{"formula": "Mg2Ge2P3As", "sg": "C2", "xc": "DFT-PBEsol", "remark": "doubtful", "average high-frequency dielectric constant": 10.29, "direction-averaged n(0)": 3.208}
{"formula": "C18H8B2N4O4", "sg": "P-1", "case": "at 1 GPa", "xc": "HSE06+D3(BJ)", "remark": "doubtful", "orientationally averaged effective hole mass (harmonic average) [m_0]": 1.062}
{"formula": "BaEr2CoO5", "sg": "Immm", "xc": "PBEsol+DMFT", "largest long-lived d-shell local moment in the paramagnetic state [μ_B]": 2.786, "highest instantaneous on-site magnetic moment of the d electrons [μ_B]": 2.834}
{"formula": "C6H6N2O4Se", "sg": "Cc", "xc": "rVV10", "cell volume per atom [Å3/atom]": 10.6}